Simulation summary

Within a fit to the RPA's screening (on r²SCAN's bands), Tm2YSiO5N (space group Cmc21) is found to have an inverse range of the screening of 1.42 Å⁻¹.
Be₂AsN₃ (space group Cmc2₁) was studied in a fit to the RPA's screening (on r²SCAN's bands), where its inverse range of the screening equals 1.48 Å⁻¹.